Computed values

compound & symmetry & case & method & remark & result \\
\hline
monoclinic ZrO₂ & - & Nb–Ca complex (Nb_Zr–Ca_Zr), in its lowest form at each charge & DFT-HSE06 & the supercell may bias an open shell's anisotropy; not checked against measurements & gradient of formation energy against tensile biaxial strain, (001) plane, charge -2, p-type limit (EF at VBM) -190 meV/%; ∂E_form/∂ε for [100] uniaxial loading with free lateral relaxation, tensile strain positive, charge -2, Fermi energy at the VBM -106 meV/% \\
HfO2/SiO2 on Si(001) & - & O atom (bonded to 3 Hf at 1.98 to 2.20 Å; 2.8 Å from the defect's centre; 4.6 Å into the amorphous HfO2 from the SiO2/HfO2 interface nearest the channel's upper face) at an O vacancy (charge 0; 3.5 Å into the amorphous HfO2 from the SiO2/HfO2 interface nearest the channel's upper face) in a stack & HSE06 ΔSCF & atoms' shifts narrowly missed their lab check; one small model of the interface; includes this model's interface dipole & ΔBE of O 1s (reference: mean line inside the a-SiO₂ on top of the channel, defect absent) -2.00 eV \\
amorphous In-Ga-Zn-O (In:Ga:Zn = 1:1:4) & - & O atom (of those within 4 Å) whose 1s level changes most at an O vacancy (charge 0) & DFT-r2SCAN & such values missed their lab check; a learned potential made the glass; some sites may ionize in a larger cell; some sites include a lasting rearrangement of the glass & mean magnitude of the nuclear quadrupole coupling constant C_Q of ¹⁷O over the 3 sites bonded to 1 In, 1 Ga and 2 Zn 2.73 MHz; average of abs(C_Q) for oxygen-17 over the 5 sites where it is bound to 4 Zn 1.94 MHz \\
Ni3Si & Pm-3m & In migration by the vacancy mechanism, starting from In on Ni's site and a vacancy of Ni, whose lowest pair has In moved to Si's site & DFT-r2SCAN & not checked against measurements; the host rearranges differently round the pair and the lone vacancy & impurity–vacancy binding energy (positive if attractive) 0.64 eV \\
ferroelectric Pca2_1 ZrO₂(001) film sandwiched between W(110) electrodes under short-circuit conditions & - & 8 cation planes thick, bcc W strained to fit the film, abrupt single-domain model, polarization counted from cubic fluorite, with 1/2 O added and 1/2 H added for each outermost cation at its top interface & r2SCAN+rVV10 & not checked against measurements; such voltages were far off in lab checks, mostly with the wrong sign & built-in voltage Vbi (top minus bottom electron barrier, D = 0) -0.33 V \\
Zr(NEtMe)4 adsorbed on GaN(0001), with OH on three in four of the top Ga atoms and H2O on the rest & - & coverage 0.95 per nm², reacted: ZrC12H34N4 (with H2 from the surface, on O) & ωB97M-V//r2SCAN+rVV10 & not checked against measurements; the slab has an unscreened polarization field; the surface is metastable, as it has a lower form; other products may be lower & reactive adsorption energy from the gas (negative if exothermic) -2.69 eV \\
N₂ as a molecular interstitial in an amorphous oxide with cation composition In:Ga = 3:1 & - & - & DFT-HSE06 & a learned potential made the glass; not checked against measurements; a lower hop is often missed; one hop doesn't show how mobile it is & SD of the minimum one-step N₂ hopping barrier across sites bordering voids (charge state 0) 1.01 eV \\
GaAlAs2 (P-4m2) with Zn on 12.5% of the Al sites (1.4×10²¹ cm⁻³) & - & ordered alloy, periodic array of neutral dopants, at the undoped r2SCAN lattice, no spin-orbit coupling & TASK on r2SCAN geometries & not checked against measurements & number of delocalised holes introduced per dopant 1 \\
excess Ca atom in non-crystalline Ta₃N₅ & - & charge +2, Fermi level at mid-gap, mean over cells' lowest sites & r2SCAN+rVV10 on r2SCAN geometries & not checked against measurements; a learned potential made the glass & insertion energy relative to bulk Ca -5.31 eV; solution energy relative to a free Ca atom -7.55 eV \\
gas-phase dissociative electron attachment e⁻ + Co(CO)2(NO)(NMe3) → Co(CO)2(NMe3)⁻ + NO & - & - & r2SCAN-D4//ωB97X-D3(BJ) & not checked against measurements; the double hybrid and the other functionals disagree & thermochemical threshold at 0 K 1.68 eV \\
Si₀.₅Ge₀.₅(100) with the buckled-dimer p(2×2) reconstruction, originally bare, with an adsorbed Br density of 9.8 atoms nm⁻² & - & removal of one surface atom as SiBr4(g), 1.23 nm² cell & HSE06//r2SCAN+rVV10 & not checked against measurements; a rebuilt layer, which a real surface needn't reach; an upper bound; one random arrangement of the alloy & minimum removal energy over the sites sampled, any ligands coming from the surface 0.86 eV \\
rutile cell of 16 TiO₂ formula units in which 1 In and 1 Sb occupy Ti sites & - & lowest arrangement found, stress-free, space group Cm, the ideal rutile cell's axes a ≤ b & DFT-PBEsol & the same calculation in PBEsol on the r2SCAN+rVV10 structure missed its lab check; the rutile cell can't hold a distortion that may lower it & electronic dielectric constant along a 6.72; b-axis optical permittivity 6.72; optical permittivity ε∞ along c 7.86 \\
reaction IrCp(CO)2* → IrCp(CO)* + CO* on Ir(100) & - & - & harmonic transition-state theory on r2SCAN+rVV10//rev-vdW-DF2 & the same calculation in rev-vdW-DF2 missed its lab check on barriers; it probably has a faster way to split; no saddle, as the path falls straight to the products & log10 of the reactive sticking coefficient at 300 °C 0.0 \\
(In, Gd)-codoped AlN in the rocksalt structure (4.17% and 4.17% of cation sites, respectively) & - & stress-free, one quasi-random Al44In2Gd2N48 cell & DFT-PBEsol & not checked against measurements & cell parameter a 4.132 Å \\
Ga impurity at the fcc-Cu Σ13(320)[001] STGB & - & one solute atom per 0.69 nm² & DFT-r2SCAN & this method missed its lab check & min E_seg vs. substitutional solute in bulk Cu (E_seg < 0: segregation favored) -0.20 eV \\
unsupported 6-cation-layer (001) slab cleaved from ferroelectric o-ZrO₂ (Pca21) & - & polar axis c, 1×2 cell, with 2 × (OH⁻ added on the positive face and H⁺ added on the negative face), doped with 1 Hf for Zr per 53 Å² cell, dopants in the outermost cation layer at the polarization's negative face & r2SCAN on r2SCAN+rVV10 geometries & not checked against measurements; sensitive to the arrangement of H & E_vac offset change vs. undoped film (P+ face minus P− face) -0.01 eV \\